{"formula": "Cr on the W sublattice in 2D Janus WSSe (2H, free-standing monolayer)", "xc": "HSE06", "remark": "such sites, shapes and spins missed their lab check", "dNN(Cr–S), q = +1 [Å]": 2.33, "Bader charge of the Cr atom in charge state +1 [e]": 1.15, "dNN(Cr–S), q = 0 [Å]": 2.35, "Bader charge of the Cr atom in charge state 0 [e]": 1.15, "dNN(Cr–S), q = -1 [Å]": 2.32, "Bader charge of the Cr atom in charge state -1 [e]": 1.18}
{"formula": "hexagonal La2O3", "sg": "P-3m1", "case": "Hf on La's site next to a vacancy of O, charge -2, spin 3/2, on the O site with 4 La at a mean 2.39 Å, about C3v symmetry, nucleus: La with 7 O at 2.36 to 2.80 Å, 3.69 Å from the atom with the most spin", "xc": "HSE06", "remark": "hardly checked against measurements for such a metal; the ground state is unsure; the orbital term is left out, and may be large; the isotropic part lacks core polarization", "lanthanum-139 principal hyperfine constant closest to zero [MHz]": 51.1, "intermediate-magnitude principal value of the ¹³⁹La hyperfine tensor [MHz]": 51.1, "principal ¹³⁹La hyperfine coupling of largest magnitude [MHz]": 71.5}
{"formula": "amorphous ZrO2", "case": "reaction Zr-O + CH3OH → Zr-OCH3 + H-O of one molecule with one Zr-O bond, at one 2.02 Å bond picked for a low transition state, with the attacked Zr bonded to 6 O, and the leaving O to 3 Zr at angles of 130° and 132° to the bond", "xc": "r2SCAN+rVV10", "remark": "barely checked against measurements; a learned potential made the glass; other bonds change too; probably about 0.2 eV too low, to judge by coupled cluster on molecules; the search is unsure in glasses with a metal; the attacked bond doesn't fully break", "reaction barrier measured from the free molecule and the empty glass [eV]": 1.01, "activation energy relative to the molecule's lowest-energy state next to the bond [eV]": 0.74}
{"formula": "4H-SiC", "case": "C-site B complexed with Si-site Ge (B_C–Ge_Si), 4H polytype, charge 0, spin 1/2, on the hexagonal site of Si and the quasi-cubic site of C, about C1 symmetry, nucleus: C with 4 Si at 1.89 to 1.90 Å, 3.04 Å from the atom with the most spin", "xc": "HSE06", "principal ¹³C hyperfine coupling constant of smallest magnitude [MHz]": 6.76, "¹³C hyperfine tensor eigenvalue with the second-largest absolute value [MHz]": 6.93, "largest-magnitude principal value of the ¹³C hyperfine tensor [MHz]": 42.0, "core-polarization contribution to the ¹³C isotropic hyperfine coupling constant [MHz]": -13.2}
{"formula": "product complex for the gas-phase ligand-exchange reaction SiCl3CH3 + Al(CH3)3 → SiCl2(CH3)2 + Al(CH3)2Cl", "case": "singlet", "xc": "ωB97X-D3(BJ)", "Si–Cl separation for the bond that undergoes scission in the reaction [Å]": 3.72, "Mayer bond order (MBO) of the Si–Cl bond cleaved during the reaction": 0.03, "Al–C separation for the bond that undergoes scission in the reaction [Å]": 3.93, "Mayer bond order (MBO) of the Al–C bond cleaved during the reaction": 0.00, "Si–C separation for the bond created by the reaction [Å]": 1.84, "Mayer bond index of the Si-C bond that the reaction creates": 1.19}
{"formula": "alpha-cristobalite SiO2 (101) surface, single silanol coverage 4.9 /nm²", "case": "reaction O-Mn(iPr-amd)* + H2 → O-MnH* + HiPr-amd (co-reactant's ligand exchange; following O-H* + Mn(iPr-amd)2 → O-Mn(iPr-amd)* + HiPr-amd; the grafted Mn is bonded to one O and one OH of the surface; iPr-amd = N,N'-diisopropylacetamidinato), 1.63 nm² cell", "xc": "r2SCAN+rVV10", "ΔZPE‡ (transition state minus adsorbed state) [eV]": 0.03, "zero-point energy correction to the transition-state energy relative to the separated reactants [eV]": 0.10, "ZPE shift of the initial-state adsorption energy (before reaction) [eV]": 0.07, "zero-point correction to ΔE_rxn, from the separated reactants to the separated products [eV]": 0.23}
{"formula": "beta-Ga2O3", "case": "Ga-site Li complexed with O-site S (Li_Ga–S_O), charge -1, spin 1/2, on the Ga site with 4 O at a mean 1.84 Å and the O site with 3 Ga at a mean 1.91 Å, about Cs symmetry, nucleus: Ga with 5 O at 1.94 to 2.13 Å and 1 S at 2.30 Å, 2.3 Å from the atom with the most spin, mean of 2 alike", "xc": "DD-PBE0 on HSE06 geometries", "remark": "this charge is never the stable one; the isotropic part lacks core polarization", "A_iso(⁶⁹Ga) [MHz]": -71.1, "dipolar hyperfine coupling T(⁶⁹Ga) (A∥ = A_iso + 2T) [MHz]": -1.29}
{"formula": "the second transition state in the aqueous cleavage of the Si-O bond of SiF-O at a corner of the prism Si6O9, on the edge between its two triangles, whose other corners bear H (a cluster model of SiO2) by acid hydrolysis with H3O⁺", "case": "3 further explicit waters, etchant at 1 mol/L, associative path; at this point: Si-O forms", "xc": "B3LYP-D4/C-PCM", "Si(central)–O(leaving) bond length [Å]": 1.651, "imag. freq. (abs. value) [cm^-1]": 59, "bond-forming Si–O distance [Å]": 2.927, "angle of the bond being formed to the leaving-group bond [degrees]": 179}